First-principles data

Sn(NMe2)4 adsorbed on TiN(111), with a full layer of O in the places of the next N, coverage 1.08 per nm², intact by vdW-DF2 (remark: an idealized termination; a bond of the surface opens) => shortest N(adsorbate)-Ti(surface) bond length 2.34 Å